Calculated properties

Compound  Symmetry  Case  Theory  Remark  net magnetic moment μ [μB/atom]
MnPO3  -  2D sheet  r2SCAN meta-GGA  not the ground state  1.00
Sr2Cr5C4  C2/m  -  DFT (PBE)  -  0.00
ordered Ta0.5Nb0.5Co2  P-6m2  +1.6% biaxial strain in the (0001) plane, other dimensions held  DFT (PBE)  -  0.40
RbFeH4  P4/mmm  -  HSE06 hybrid DFT  not the ground state  0.00
ordered FeS0.75Te0.25  P4mm  -  vdW-DF  -  0.01
Fe2RuPd  Pmmm  -  DFT (PBE)  -  1.19
NaCrO2 (sodium chromite)  C2/m  -3% biaxial strain in the (001) plane  DFT (PBEsol)  -  0.00
Mn6Zn2BN  P4/mmm  -  HSE06 hybrid DFT  -  2.11